According to r2SCAN, substitutional Pd on the Pb site (PdPb) in tetragonal TiPbO3 has a palladium Bader net charge at a total defect charge of 0 of 0.83 e and a palladium Bader net charge at a total defect charge of -2 of 0.18 e.
At the r2SCAN+rVV10 level, Pd at an interstitial site (Pd_{i}) in rhombohedral Bi2Te3 (R-3m) shows a palladium Bader net charge at a total defect charge of 0 of -0.29 e.
According to r2SCAN+rVV10, substitutional Pd on the Mg site (PdMg) in ZnMgSe2 (P-4m2) (ordered phase of the alloy) (remark: this charge state isn't settled) has a palladium Bader net charge at a total defect charge of +1 of 0.36 e.
According to r2SCAN+rVV10, Pd at an interstitial site (Pd_{i}) in zinc-blende ZnTe has a palladium Bader net charge at a total defect charge of +1 of -0.11 e and a palladium Bader net charge at a total defect charge of 0 of -0.31 e.
According to r2SCAN, interstitial Pd in CuAu-ordered GaAlAs2 (P-4m2) (an ordered alloy) has a palladium Bader net charge at a total defect charge of +1 of -0.27 e and a palladium Bader net charge at a total defect charge of 0 of -0.49 e.
According to r2SCAN+rVV10, Pd at an interstitial site (Pd_{i}) in galena (PbS) (Fm-3m) has a palladium Bader net charge at a total defect charge of 0 of -0.12 e.
At the r2SCAN level, Pd at an interstitial site (Pd_{i}) in wurtzite InN shows a palladium Bader net charge at a total defect charge of +1 of 0.03 e.